Calculated properties

When VSnS4 (Cmmm) is calculated with DFT (PBE) (remark: doubtful: it includes the strain energy of another functional's geometry), the enthalpy of formation is -0.40 eV per atom.